Crystal	Space group	Case	Theory	Integrated spin density summed over all O sites [electrons]	Integrated spin density summed over all Si sites [electrons]	Integrated spin density summed over all Zn sites [electrons]
α-quartz silicon dioxide	P3221	Zn atom occupying a Si lattice site (Zn_Si), charge -1, spin 1/2, about C2 symmetry	PBEsol on HSE06 geometries	0.83	0.01	0.16